Calculated properties

Task: estimate the r²SCAN result for orthorhombic ordered Ba0.5Ca0.5Mg2As2 (Cmmm).
Answer: me* 0.29 mₑ

Q: What does HSE give for HfRh (Pmma) (on the lattice of NbRh)?
A: The mean density of states in a window of roughly ±0.4 eV centred on EF is 0.514 states/eV per atom.